First-principles data

When host Zn-O bond close to the interface of an amorphous HfO2 film on amorphous InGa3Zn2O8 (0.3 Å into the amorphous HfO2 from interface 1, total charge 0, reaction: Zn-O + H2 → Zn-H + H-O) is calculated with r2SCAN+rVV10 (remark: one path at one site in one model; the bonds that change differ from those named; the end differs between HSE06 and r2SCAN; not checked against measurements), the final-state energy on the reaction path, measured from the unreacted neutral site and isolated H2 is 0.45 eV.